| formula | system | theory | remark | result |
|---|---|---|---|---|
| a free-standing (011) film of 8 cation layers cut from antipolar orthorhombic (Pbca) ZrO2 | indexed on a 10.1 × 5.3 × 5.1 Å cell, with 3 H2O taken up on each face per 74 Å² cell | one-shot HSE06 on r²SCAN+rVV10 orbitals and geometries | not checked against measurements | energy relative to the bulk monoclinic (P21/c) phase and free H2O at 0 K 190.7 meV per cation; energy of the crystal that it was cut from relative to the bulk monoclinic (P21/c) phase 54.5 meV per cation |
| free-standing Hf₀.₅Zr₀.₅O₂ slab (parent phase: polar orthorhombic Pca21, orientation: (100), cation layers: 2) | polar axis c, Hf and Zr in alternate planes, with 2 H2O taken up on each face per 26 Å² cell | r²SCAN on r²SCAN+rVV10 geometries | not checked against measurements | energy relative to the bulk monoclinic (P21/c) phase and free H2O at 0 K -38.2 meV per cation; energy of the crystal that it was cut from relative to the bulk monoclinic (P21/c) phase 54.6 meV per cation |
| isolated slab with 8 metal-atom layers built from bulk P21/c HfO₂ in the (-101) orientation | with 2 H2O taken up on each face per 35 Å² cell | PBEsol on r²SCAN+rVV10 geometries | not checked against measurements | energy relative to the bulk monoclinic (P21/c) phase and free H2O at 0 K 19.4 meV per cation |